{"compound": "TiVO4 (titanium vanadium oxide)", "space_group": "Cmmm", "method": "HSE06, on the structure from r2SCAN+U, of the electrons alone, at long wavelengths", "refractive index (RI)": 2.612, "Δn": 0.127}
{"compound": "Fe2TiO5 (iron titanium oxide)", "space_group": "C2/m", "method": "HSE06, on the structure from r2SCAN+U, of the electrons alone, at long wavelengths", "refractive index (RI)": 2.174, "Δn": 0.273, "measured": "Fe2TiO5 (pseudobrookite, Cmcm): refractive index 2.39 (at 589 nm)"}